{"formula": "tetragonal Rb2K5O2I3", "sg": "I4/mmm", "xc": "r²SCAN+rVV10", "energy separation ΔE to the next valence band [eV]": 0.00}
{"formula": "ErBi2O4I", "sg": "P4/mmm", "xc": "DFT-r2SCAN", "energy separation ΔE to the next valence band [eV]": 0.21}
{"formula": "orthorhombic C8H9ClO2", "sg": "Pnma", "xc": "r²SCAN+rVV10", "energy separation ΔE to the next valence band [eV]": 0.00}
{"formula": "hexagonal Cs3OsN3", "sg": "P63/m", "xc": "r²SCAN+rVV10", "energy separation ΔE to the next valence band [eV]": 0.04}
{"formula": "triclinic C28H26N4O4", "sg": "P-1", "xc": "r²SCAN+rVV10", "energy separation ΔE to the next valence band [eV]": 0.03}
{"formula": "trigonal MgZn2P2", "sg": "P-3m1", "xc": "DFT-r2SCAN", "energy separation ΔE to the next valence band [eV]": 0.00}
{"formula": "monoclinic CsTlCdBr4", "sg": "P21/m", "xc": "r²SCAN+rVV10", "energy separation ΔE to the next valence band [eV]": 0.15}
{"formula": "Mg3UN4", "sg": "I4/mmm", "xc": "DFT-r2SCAN", "energy separation ΔE to the next valence band [eV]": 0.83}
{"formula": "orthorhombic TlIn4Br5", "sg": "Immm", "xc": "r²SCAN+rVV10", "energy separation ΔE to the next valence band [eV]": 0.26}
{"formula": "rhombohedral CsPb2NpO6", "sg": "R3", "xc": "DFT-r2SCAN", "energy separation ΔE to the next valence band [eV]": 0.44}
{"formula": "monoclinic C22H27Cl2NPb", "sg": "C2", "xc": "r²SCAN+rVV10", "energy separation ΔE to the next valence band [eV]": 0.00}
{"formula": "tetragonal LiAl5Se8", "sg": "P-42m", "xc": "r²SCAN+rVV10", "energy separation ΔE to the next valence band [eV]": 0.00}
{"formula": "monoclinic PtC10N2H10Cl4", "sg": "C2/m", "xc": "r²SCAN+rVV10", "energy separation ΔE to the next valence band [eV]": 0.00}
{"formula": "monoclinic K5SnAs3", "sg": "P21/c", "xc": "r²SCAN+rVV10", "energy separation ΔE to the next valence band [eV]": 0.00}
{"formula": "La4Cu6MgS10", "sg": "P-1", "xc": "DFT-r2SCAN", "energy separation ΔE to the next valence band [eV]": 0.02}
{"formula": "trigonal BiTeI", "sg": "P3m1", "xc": "r²SCAN+rVV10", "energy separation ΔE to the next valence band [eV]": 0.65}